Computed values

* CaBa2B2Te2Se4 (space group P-1): DFT (r2SCAN) static dielectric constant 11
* InB3N4 (space group P-43m): DFT-PBEsol static dielectric constant 13
* AlGa4As5 (space group I-4): DFT-PBEsol (remark: doubtful) static dielectric constant 15
* SnMgBr6 (space group R-3): DFT-PBEsol (remark: doubtful) static dielectric constant 12